Calculated properties

| Compound | Space group | System | Functional | Calculated band gap [eV] |
|---|---|---|---|---|
| GeSiCSn | Pmm2 | - | optB86b-vdW | 0.00 |
| gold dialuminide | Fm-3m | at the lattice parameters of AuIn2 | SCAN | 0.00 |